DFT results

Q: What does TASK on r2SCAN geometries give for cubic In₂O₃ (Ia-3) doped with 1.9×10²¹ cm⁻³ Cl (4.17% of the O sites) (periodic array of neutral dopants, at the undoped r2SCAN lattice, no spin-orbit coupling) (remark: not checked against measurements)?
A: The shift of the valence band edge on doping (aligned at the host's cores) is -0.061 eV, the spectral weight kept by the valence band edge is 94 %, the share of the valence band edge on Cl is 1.5 %, the shift of the conduction band edge on doping (aligned at the host's cores) is -0.093 eV, the spectral weight kept by the conduction band edge is 97 % and the share of the conduction band edge on Cl is 1.7 %.

Q: What does r²SCAN give for Sn-doped 4H-SiC (P6₃mc, 1.0×10²¹ cm⁻³, 2.08% of Si sites substituted) (periodic array of neutral dopants, site beside 4 C (hexagonal), at the undoped r2SCAN lattice, site symmetry 3m, no spin-orbit coupling) (remark: not checked against measurements; another form is close in energy, and other methods may prefer it)?
A: The shift of the valence band edge on doping (aligned at the host's cores) is 0.002 eV, the spectral weight kept by the valence band edge is 97 %, the share of the valence band edge on Sn is 1.5 %, the shift of the conduction band edge on doping (aligned at the host's cores) is 0.014 eV, the spectral weight kept by the conduction band edge is 98 % and the share of the conduction band edge on Sn is 1.9 %.

Task: estimate the r²SCAN result for bulk Ge (Fd-3m) containing Sb_Ge defects at a site fraction of 0.781% (3.4×10²⁰ cm⁻³) (periodic array of neutral dopants, at the undoped r2SCAN lattice, no spin-orbit coupling, conduction band edge taken at L) (remark: not checked against measurements).
Answer: shift of the valence band edge on doping (aligned at the host's cores) -0.028 eV, spectral weight kept by the valence band edge 100 %, share of the valence band edge on Sb 1.0 %, shift of the conduction band edge on doping (aligned at the host's cores) -0.031 eV, spectral weight kept by the conduction band edge 99 % and share of the conduction band edge on Sb 1.6 %

Task: estimate the r²SCAN result for P63mc ZnO containing 1.2×10²¹ cm⁻³ of S_O substitutional defects (2.78% of O sites) (periodic array of neutral dopants, at the undoped r2SCAN lattice, no spin-orbit coupling) (remark: not checked against measurements).
Answer: shift of the valence band edge on doping (aligned at the host's cores) 0.100 eV, spectral weight kept by the valence band edge 80 %, share of the valence band edge on S 8.2 %, shift of the conduction band edge on doping (aligned at the host's cores) 0.096 eV, spectral weight kept by the conduction band edge 97 % and share of the conduction band edge on S 1.4 %

Task: estimate the TASK on r2SCAN geometries result for P63mc ZnO containing 2.6×10²¹ cm⁻³ of La_Zn substitutional defects (6.25% of Zn sites) (periodic array of neutral dopants, at the undoped r2SCAN lattice, no spin-orbit coupling) (remark: not checked against measurements).
Answer: shift of the valence band edge on doping (aligned at the host's cores) 0.055 eV, spectral weight kept by the valence band edge 74 %, share of the valence band edge on La 0.1 %, shift of the conduction band edge on doping (aligned at the host's cores) -0.030 eV, spectral weight kept by the conduction band edge 87 % and share of the conduction band edge on La 3.5 %

Task: estimate the HSE06 on r2SCAN geometries result for InAs (F-43m) with Ge on 3.7% of the As sites (6.6×10²⁰ cm⁻³) (periodic array of neutral dopants, at the undoped r2SCAN+rVV10 lattice, no spin-orbit coupling) (remark: not checked against measurements).
Answer: shift of the valence band edge on doping (aligned at the host's cores) 0.179 eV, spectral weight kept by the valence band edge 88 %, share of the valence band edge on Ge 9.7 %, shift of the conduction band edge on doping (aligned at the host's cores) 0.085 eV, spectral weight kept by the conduction band edge 98 % and share of the conduction band edge on Ge 1.6 %

Task: estimate the HSE06 on r2SCAN geometries result for crystalline germanium (Fd-3m) doped to 1.4×10²¹ cm⁻³ with substitutional antimony (3.12 atomic percent) (periodic array of neutral dopants, at the undoped r2SCAN lattice, no spin-orbit coupling, conduction band edge taken at L) (remark: not checked against measurements).
Answer: shift of the valence band edge on doping (aligned at the host's cores) -0.077 eV, spectral weight kept by the valence band edge 99 %, share of the valence band edge on Sb 4.6 %, shift of the conduction band edge on doping (aligned at the host's cores) -0.080 eV, spectral weight kept by the conduction band edge 99 % and share of the conduction band edge on Sb 4.3 %

Q: What does HSE06 on r2SCAN geometries give for bismuth-doped SiGe (F-43m) with a dopant concentration of 3.7×10²⁰ atoms/cm³ (1.56% of the silicon replaced) (ordered alloy, periodic array of neutral dopants, at the undoped r2SCAN lattice, no spin-orbit coupling) (remark: not checked against measurements)?
A: The shift of the valence band edge on doping (aligned at the host's cores) is -0.012 eV, the spectral weight kept by the valence band edge is 99 %, the share of the valence band edge on Bi is 1.4 %, the shift of the conduction band edge on doping (aligned at the host's cores) is -0.052 eV, the spectral weight kept by the conduction band edge is 93 % and the share of the conduction band edge on Bi is 3.5 %.

Task: estimate the r²SCAN result for bulk Ge (Fd-3m) containing Sn_Ge defects at a site fraction of 0.463% (2.0×10²⁰ cm⁻³) (periodic array of neutral dopants, at the undoped r2SCAN lattice, no spin-orbit coupling, conduction band edge taken at L) (remark: not checked against measurements).
Answer: shift of the valence band edge on doping (aligned at the host's cores) 0.006 eV, spectral weight kept by the valence band edge 100 %, share of the valence band edge on Sn 0.7 %, shift of the conduction band edge on doping (aligned at the host's cores) 0.006 eV, spectral weight kept by the conduction band edge 100 % and share of the conduction band edge on Sn 0.4 %

Task: estimate the r²SCAN result for zinc-blende SiC (3C, F-43m) containing 7.6×10²⁰ Te atoms/cm³ in place of 1.56% of the Si atoms (periodic array of neutral dopants, at the undoped r2SCAN lattice, no spin-orbit coupling) (remark: not checked against measurements).
Answer: shift of the valence band edge on doping (aligned at the host's cores) -0.045 eV, spectral weight kept by the valence band edge 97 %, share of the valence band edge on Te 0.2 %, shift of the conduction band edge on doping (aligned at the host's cores) -0.129 eV, spectral weight kept by the conduction band edge 98 % and share of the conduction band edge on Te 8.4 %

Q: What does r2SCAN on r2SCAN+rVV10 geometries give for 2H-WSe₂ (space group P63/mmc) with V replacing 2% of the W atoms (3.2×10²⁰ cm⁻³) (bulk layered crystal, periodic array of neutral dopants, at the undoped r2SCAN+rVV10 lattice, no spin-orbit coupling) (remark: not checked against measurements)?
A: The shift of the valence band edge on doping (aligned at the host's cores) is 0.050 eV, the spectral weight kept by the valence band edge is 96 %, the share of the valence band edge on V is 5.8 %, the shift of the conduction band edge on doping (aligned at the host's cores) is 0.019 eV, the spectral weight kept by the conduction band edge is 99 % and the share of the conduction band edge on V is 1.7 %.

Task: estimate the HSE06 on r2SCAN geometries result for Si₃Ge (P-4m2) containing 1.5×10²¹ In atoms/cm³ in place of 4.17% of the Si atoms (ordered alloy, periodic array of neutral dopants, site beside 2 Si and 2 Ge, at the undoped r2SCAN lattice, site symmetry mm2, no spin-orbit coupling) (remark: not checked against measurements; another form is close in energy, and other methods may prefer it).
Answer: shift of the valence band edge on doping (aligned at the host's cores) 0.295 eV, spectral weight kept by the valence band edge 85 %, share of the valence band edge on In 9.0 %, shift of the conduction band edge on doping (aligned at the host's cores) 0.063 eV, spectral weight kept by the conduction band edge 97 % and share of the conduction band edge on In 2.5 %

Q: What does LAK on r2SCAN geometries give for 3C-SiC (space group F-43m) doped with 3.0×10²¹ cm⁻³ Te occupying 6.25% of the Si sites (periodic array of neutral dopants, at the undoped r2SCAN lattice, no spin-orbit coupling) (remark: not checked against measurements)?
A: The shift of the valence band edge on doping (aligned at the host's cores) is -0.202 eV, the spectral weight kept by the valence band edge is 97 %, the share of the valence band edge on Te is 1.8 %, the shift of the conduction band edge on doping (aligned at the host's cores) is -0.486 eV, the spectral weight kept by the conduction band edge is 97 % and the share of the conduction band edge on Te is 18 %.

Task: estimate the LAK on r2SCAN geometries result for P-doped 4H-SiC (P6₃mc, 1.0×10²¹ cm⁻³, 2.08% of C sites substituted) (periodic array of neutral dopants, site beside 4 Si (hexagonal), at the undoped r2SCAN lattice, site symmetry 3m, no spin-orbit coupling) (remark: not checked against measurements; another form is close in energy, and other methods may prefer it).
Answer: shift of the valence band edge on doping (aligned at the host's cores) -0.008 eV, spectral weight kept by the valence band edge 99 %, share of the valence band edge on P 2.6 %, shift of the conduction band edge on doping (aligned at the host's cores) -0.123 eV, spectral weight kept by the conduction band edge 99 % and share of the conduction band edge on P 2.5 %

Q: What does TASK on r2SCAN geometries give for P63mc ZnO containing 1.2×10²¹ cm⁻³ of Sc_Zn substitutional defects (2.78% of Zn sites) (periodic array of neutral dopants, at the undoped r2SCAN lattice, no spin-orbit coupling) (remark: not checked against measurements)?
A: The shift of the valence band edge on doping (aligned at the host's cores) is -0.023 eV, the spectral weight kept by the valence band edge is 89 %, the share of the valence band edge on Sc is 0.1 %, the shift of the conduction band edge on doping (aligned at the host's cores) is -0.015 eV, the spectral weight kept by the conduction band edge is 99 % and the share of the conduction band edge on Sc is 0.9 %.

Q: What does LAK on r2SCAN geometries give for oxygen-doped InAs (F-43m) with a dopant concentration of 6.6×10²⁰ atoms/cm³ (3.7% of the arsenic replaced) (periodic array of neutral dopants, at the undoped r2SCAN+rVV10 lattice, no spin-orbit coupling) (remark: not checked against measurements; its carriers are neither clearly free nor bound)?
A: The shift of the valence band edge on doping (aligned at the host's cores) is -0.054 eV, the spectral weight kept by the valence band edge is 92 % and the share of the valence band edge on O is 0.8 %.